Calculated properties

According to DFT-PBEsol, CuTlO2 (P63/mmc, No. 194) has a computed band gap Eg of 0.00 eV.
According to DFT-PBEsol, WMoRuCo (Pmmm, No. 47) has a length of lattice vector a of 3.730 Å, a b lattice parameter of 3.802 Å, a c-axis length of 3.825 Å, a ρ of 13.46 g/cm^3 and a ⟨dNN⟩ of 2.663 Å.
At the HSE06@PBE level, KAs4O6Br (P6/mmm) shows a computed band gap Eg of 3.97 eV.
At the MACE-MPA-0 (machine-learned potential) level, CdZn3S2Se2 (R3m, No. 160) shows a mean atomic volume of 23.4 Å3/atom.